Computed values

tetragonal AgMg₂GaSe₄ (space group I4̄2m) / DFT (PBEsol) / elastic constant C13 46.22 GPa / elastic constant C33 62.83 GPa / elastic constant C44 21.86 GPa / Poisson's ratio (Hill average) 0.362 / longitudinal speed of sound in a polycrystal 4.094 km/s / transverse speed of sound in a polycrystal 1.905 km/s
Ti4C3 (space group Cmmm) / r2SCAN+SOC / density of states within about 0.2 eV of the Fermi level 0.444 states/eV per atom
rhombohedral SrCoF₆ (space group R3̄m) / PET-OMat-S (machine-learned potential) / lowest optical phonon at the zone centre (negative if imaginary) -62.23 cm⁻¹
tetragonal Si₃GeS₈ (space group I4̄2m) / rVV10 / energy of formation -0.63 eV/atom
rhombohedral SnSb₂S₂Te₂ (space group R3m) / r2SCAN+rVV10 / volume 28.3 Å³/atom
rhombohedral Be₂Mg₂Se₃Te (space group R3m) / HSE06 hybrid DFT / calculated smallest direct gap 2.024 eV
hexagonal MgScAu₂Si₂ (space group P6̄m2) / r2SCAN+D3(BJ)-ATM / energy of formation -0.64 eV/atom
Hg4MnSe2Te3 (space group Imm2) / r2SCAN+rVV10 (remark: not the ground state) / density of states within about 0.2 eV of the Fermi level 0.044 states/eV per atom / spin polarisation near the Fermi level 77.40 % / largest spin moment on one atom 4.522 μB
triclinic SrLaZnNbO₆ (space group P1) / DFT (PBEsol) / calculated band gap 3.21 eV
Mg5S4Se (space group I4/mmm) / HSE06 hybrid DFT / energy of formation -1.54 eV/atom
TaSi4C5 (space group P3m1) / vdW-DF-cx / energy of formation -0.11 eV/atom
γ-titanium monoaluminide (space group P4/mmm) / r2SCAN meta-GGA / volume 16.1 Å³/atom